Simulation summary

According to r²SCAN+rVV10, an isolated Co adatom on a pseudomorphic Nb monolayer on Mo(110) (remark: not checked against measurements; functionals disagree on its spin; the added element's arrangement is assumed) has a lowest hopping diffusion barrier of 0.323 eV.

According to RPBE, Ru adatom on Cu(2 ML)/Ru(0001), pseudomorphic (remark: not checked against measurements; the adatom is metastable, as it's lower once it enters or rearranges the surface; the added element's arrangement is assumed) has a lowest hopping diffusion barrier of 0.085 eV and an activation energy for adatom exchange with a surface atom of 0.353 eV.

According to r²SCAN+rVV10, an isolated Cu adatom on Cu(100) with 0.25 ML O (remark: not checked against measurements; the added element's arrangement is assumed) has a lowest hopping diffusion barrier of 0.775 eV.

At the GGA-PBEsol level, one adsorbed Si atom on an W(110) substrate (remark: the same calculation in r2SCAN+rVV10 missed its lab check on barriers) shows a lowest hopping diffusion barrier of 0.809 eV.